DFT results

Formula & Functional & Remark & Result \\
\hline
gas-phase reaction LaF3 → LaF2 + F & a collision-limit estimate on ωB97M(2)//PBE0-D3(BJ) & not checked against measurements & log10 of an upper bound on the high-pressure rate constant in s⁻¹ (200 °C) -53.8; log10 of an upper bound on the high-pressure rate constant in s⁻¹ (300 °C) -41.5; log10 of an upper bound on the high-pressure rate constant in s⁻¹ (400 °C) -32.8 \\
Ti(CH3)Cp2 adsorbed on Si-terminated C54-TiSi2(111) & RPBE//rev-vdW-DF2 & the same calculation in rev-vdW-DF2 missed its lab check; some starts fell apart, so it may be short-lived & formation energy (against Ti(s), CH4(g) and H2(g)) 12.51 eV \\